## ordered Ge0.5Sn0.25Si0.25O2 [#1], -2.25% (001) biaxial strain, out-of-plane dimension fixed
GGA-PBEsol results
strain-induced change in total energy: 3.101 meV atom⁻¹
average in-plane stress (tensile positive): -1.331 GPa

## Al2Mg3N4 [#15], under uniaxial strain of -3% in the [001] direction
PET-MAD-S 1.6 (machine-learned potential) results
strain-induced change in total energy: 4.535 meV atom⁻¹
uniaxial stress (+ tensile, − compressive): -4.258 GPa

## ordered Hf0.5Zr0.5O2 [#115], +3% (100) biaxial strain, out-of-plane dimension fixed
r²SCAN results
strain-induced change in total energy: 22.85 meV atom⁻¹
average in-plane stress (tensile positive): 9.859 GPa

## ZrCuKS3 [#63], under biaxial strain of -1% in the (100) plane
CHGNet 0.3.0 (machine-learned potential) results
strain-induced change in total energy: 0.872 meV atom⁻¹
average in-plane stress (tensile positive): -0.653 GPa

## Na3BaLuSe4 [P-43m], +1% uniaxial strain along [001]
PET-MAD-S 1.6 (machine-learned potential) results
strain-induced change in total energy: 0.250 meV atom⁻¹
uniaxial stress (+ tensile, − compressive): 0.235 GPa

## Bi2Te2Se, sheet, +0.8% biaxial strain in its plane
GGA-PBEsol results
strain-induced change in total energy: 0.909 meV atom⁻¹
average in-plane stress (tensile positive): 0.601 N/m

## BaCa3O4 [C2/m], -2.25% biaxial strain in the (010) plane, other dimensions held
PBE+D3(BJ) results
strain-induced change in total energy: 11.42 meV atom⁻¹
average in-plane stress (tensile positive): -5.390 GPa

## PbGe3Se4 [#6], under biaxial strain of -1.5% in the (001) plane
DFT-LDA results
strain-induced change in total energy: 3.153 meV atom⁻¹
average in-plane stress (tensile positive): -1.461 GPa

## ordered W0.75Mo0.25O3 [#107], under biaxial strain of -2% in the (001) plane
PET-OMAD-S (machine-learned potential) results
strain-induced change in total energy: 14.12 meV atom⁻¹
average in-plane stress (tensile positive): -7.900 GPa

## WS2, isolated sheet, uniaxial strain ε_yy = -1.5%, y in-plane and ⊥ shortest lattice vector
GGA-PBEsol results
strain-induced change in total energy: 2.980 meV atom⁻¹
σ_2D (uniaxial, tensile positive): -2.201 N/m

## 2H-AlCuO2, under uniaxial strain of -4.5% in the [0001] direction
CHGNet 0.3.0 (machine-learned potential) results
strain-induced change in total energy: 28.04 meV atom⁻¹
uniaxial stress (+ tensile, − compressive): -19.96 GPa

## A15 PtNb3, under biaxial strain of +1.5% in the (111) plane
PET-OMAD-S (machine-learned potential) results
strain-induced change in total energy: 5.851 meV atom⁻¹
average in-plane stress (tensile positive): 3.659 GPa

## HgCd2S3 [#156], under biaxial strain of +2% in the (0001) plane
PET-OMAD-S (machine-learned potential) results
strain-induced change in total energy: 5.798 meV atom⁻¹
average in-plane stress (tensile positive): 1.877 GPa

## Ta5Zr3C8 [#166], +1.6% uniaxial deformation along [0001], cell otherwise fixed
MACE-MPA-0 (machine-learned potential) results
strain-induced change in total energy: 5.617 meV atom⁻¹
uniaxial stress (+ tensile, − compressive): 9.377 GPa

## SnSi2Ge3 [#44], under biaxial strain of -1.2% in the (001) plane
GGA-PBEsol results
strain-induced change in total energy: 2.852 meV atom⁻¹
average in-plane stress (tensile positive): -1.574 GPa

## rutile GeO2, under biaxial strain of +1% in the (001) plane
GGA-PBE results
strain-induced change in total energy: 1.540 meV atom⁻¹
average in-plane stress (tensile positive): 2.885 GPa

## WPN3 [#38], +2% (010) biaxial strain, out-of-plane dimension fixed
PET-OMAD-S (machine-learned potential) results
strain-induced change in total energy: 17.01 meV atom⁻¹
average in-plane stress (tensile positive): 9.856 GPa

## MnCoP [Pnma], -1% biaxial strain in the (100) plane
PET-OMat-S (machine-learned potential) results
strain-induced change in total energy: 2.538 meV atom⁻¹
average in-plane stress (tensile positive): -3.658 GPa

## ordered Sr0.5Ca1.5HgSn [#115], under uniaxial strain of -1.5% in the [001] direction
GGA-PBE results
remark: doubtful
strain-induced change in total energy: 1.379 meV atom⁻¹

## ZrPbSc2O6 [#31], under uniaxial strain of +4.5% in the [100] direction
MACE-MPA-0 (machine-learned potential) results
strain-induced change in total energy: 11.31 meV atom⁻¹
uniaxial stress (+ tensile, − compressive): 5.999 GPa

## TiNb4Ru5 [P4/mmm], +1.8% shear strain between [001] and [100]
PET-OMat-S (machine-learned potential) results
strain-induced change in total energy: 0.984 meV atom⁻¹
τ: 1.105 GPa

## ordered Ge0.25Si0.75 [#156], under uniaxial strain of -1.6% in the [0001] direction
GGA-PBE results
strain-induced change in total energy: 3.194 meV atom⁻¹
uniaxial stress (+ tensile, − compressive): -3.022 GPa

## Si4C3Ge [#8], under uniaxial strain of -2% in the [001] direction
PET-OMAD-S (machine-learned potential) results
strain-induced change in total energy: 4.897 meV atom⁻¹
uniaxial stress (+ tensile, − compressive): -6.297 GPa

## ordered BaZr0.5Ti0.5O3 [#123], under uniaxial strain of -0.5% in the [001] direction
GGA-PBEsol results
strain-induced change in total energy: 0.345 meV atom⁻¹
uniaxial stress (+ tensile, − compressive): -1.423 GPa